DFT results

- OH-terminated a-MoO3 (4.1 OH/nm²) as a model for molybdenum native oxide, reaction OH* + Hacac → acac* + H2O (Hacac = acetylacetone (enol)), 1.46 nm² cell: r2SCAN+rVV10 (remark: one patch of a glass that a learned potential made) net Bader charge of the reacting Mo atom at the TS 2.77 e, net Bader charge of the reacting H atom at the TS 0.66 e
- 5-layer stack of H-MoTe2 in AbA BcB CaC AbA BcB stacking, sites lettered from the bottom, anions in capitals: rev-vdW-DF2 with spin-orbit coupling (remark: not checked against measurements) mean electrostatic potential at the atomic positions in layer 2 referenced to that in layer 1 (bottom layer counted first) -49.5 mV, mean electrostatic potential at the atomic positions in layer 3 referenced to that in layer 2 (bottom layer counted first) -59.5 mV, mean electrostatic potential at the atomic positions in layer 4 referenced to that in layer 3 (bottom layer counted first) -59.5 mV, mean electrostatic potential at the atomic positions in layer 5 referenced to that in layer 4 (bottom layer counted first) -65.6 mV
- a Si dangling bond (backed by three Si) near the interface of HfO2 on Si(001), 0.6 Å into the Si from interface 1, the upper (001) face of Si against HfO2, total charge 0, reaction: among the atoms of Si• + HF, a step that breaks Si-Si, Hf-F and O-H and forms Si-F, Si-H and O-Hf: r2SCAN (remark: one path at one site in one model; an end point may not be fully relaxed; not checked against measurements) ΔE_IS vs. DB⁰ + HF(g) -0.96 eV, energy of the separated products relative to the separated reactants 0.54 eV
- the reaction Al(CH2CHCH2)I2* → AlI2* + CH2CHCH2* on Al/Rh-terminated RhAl(110): harmonic transition-state theory on r2SCAN+rVV10//rev-vdW-DF2 (remark: the same calculation in rev-vdW-DF2 missed its lab check on barriers; a pose with a barely broken bond is lower) log10 of the site-normalized backward rate constant in s⁻¹ at unit coverages, 300 °C 3.7
- interstitial Cu atom in organosilicate glass (SiCOH) with 25% CH2 bridges, Fermi level at mid-gap: HSE06 on r2SCAN geometries (remark: not checked against measurements; the glass is a bond-switching model) equilibrium charge state 1 e
- gaseous tBuNHNH2, name: tert-butylhydrazine: ωB97M-V//ωB97X-D3(BJ) weight of N-centered 2p orbitals in the vertical-ionization hole orbital 73 %, weight of C-centered 2p orbitals in the vertical-ionization hole orbital 13 %, weight of H-centered 1s orbitals in the vertical-ionization hole orbital 7 %, weight of N-centered 2s orbitals in the vertical-ionization hole orbital 5 %, r_rms of the orbital vacated on vertical ionisation 1.5 Å
- β-ZrF4(100) with one ZrF4 adunit, ligand transfer F* + SiCl4 → Cl* + SiFCl3, which hands Cl to the added Zr atom (originally bonded to 6 F), 1.54 nm² cell: r2SCAN+rVV10 (remark: this method missed its lab check on barriers) E_a from the adsorbed state 0.63 eV, E_TS relative to the separated reactants 0.17 eV, transition-state energy relative to the adsorbed products 0.93 eV, maximum energy climb along the path through desorption, from any state to a later one 0.63 eV
- aqueous complexation reaction [In(H2O)6]³⁺ + HO2⁻ = [In(HO2)(H2O)5]²⁺ + H2O, ligand, in any protonation state: peroxide: r2SCAN-D4/SMD//B3LYP-D4 with no outer waters (remark: the same calculation in ωB97M-V/SMD missed its lab check; the method's mean absolute error on like measurements is 8.8 log units) common logarithm of the equilibrium binding constant at 25 °C 19.0
- gaseous Ti(NH2), name: amidotitanium: B2GP-PLYP-D3(BJ)//ωB97X-D3(BJ) (remark: not checked against measurements) IE_v 6.23 eV, ionization energy (adiabatic) 6.22 eV, electron affinity at the fixed neutral geometry 0.63 eV, EA_ad 0.68 eV, vertical detachment energy of the anion 0.68 eV
- Al(CH3CH(CH2)CH3)2* + CuI* → Al(CH3CH(CH2)CH3)2I* + Cu* on the Al-terminated θ-CuAl2(001) surface: RPBE//rev-vdW-DF2 (remark: the barrier may be too low, as DFT didn't follow the whole path) reaction barrier referenced to the separately adsorbed reactants 1.07 eV
- gaseous SbH2Et, name: ethyldihydridoantimony: r2SCAN-D4//ωB97X-D3(BJ) (remark: not checked against measurements; the ion is at best metastable) EA_ad -0.55 eV, vertical detachment energy of the anion 0.40 eV
- transfer of one hydrogen atom from adsorbed Mo(NH2)(CO)4 to the Mo/N-terminated β-Mo2N(001) surface to leave adsorbed Mo(NH)(CO)4: rev-vdW-DF2 (remark: this method missed its lab check; only an estimate, as no saddle converged) energy barrier for the surface reaction from the adsorbed initial state 1.18 eV
- amorphous Ga-Zn-O with Ga:Zn = 1:2, Zn atom (with a share of the trapped electrons; neighbours O at 2.07, 2.07 and 2.15 Å; nearest metal Ga at 2.39 Å; 3.21 Å from the defect) at an O vacancy holding one H (charge -1; as H on metal; the missing O was bonded to 2 Ga and 2 Zn; nearest metals Ga at 1.8 Å, Zn at 2.6 Å, Zn at 2.8 Å, Zn at 3.3 Å and Zn at 3.4 Å): LAK on r2SCAN geometries (remark: such values missed their lab check; a learned potential made the glass; metals trap two of the electrons, and in HSE06 such forms are almost never as stable as charge +1; includes a lasting rearrangement of the glass) C_Q (e²qQ/h) of ⁶⁷Zn -25.3 MHz, electric-field-gradient (EFG) asymmetry η 0.48
- amorphous indium gallium zinc oxide with an atomic ratio of In:Ga:Zn = 1:3:2, Zn atom (bonded to 4 O; to 5 O without the defect; 2.74 Å from the defect) at an O vacancy (charge 0; the missing O was bonded to 1 In, 1 Ga and 2 Zn; nearest metals Ga at 1.4 Å, Zn at 1.4 Å, In at 2.5 Å, Zn at 2.7 Å and Zn at 3.4 Å): LAK on r2SCAN geometries (remark: such values missed their lab check; a learned potential made the glass) C_Q (e²qQ/h) of ⁶⁷Zn 28.1 MHz
- β-Ga2O3 twin boundary with twin plane (-203): r2SCAN (remark: may depend on the cell's size) largest interstitial void radius, measured to the nearest nucleus 2.16 Å
- gas-phase ion-pair formation e⁻ + IrCp(thf) → Ir(thf)⁺ (rearranged) + Cp⁻ + e⁻, thf: tetrahydrofuran: B2GP-PLYP-D3(BJ)//ωB97X-D3(BJ) (remark: not checked against measurements; a ground state's spin is unsure) thermodynamic threshold energy at 0 K 7.00 eV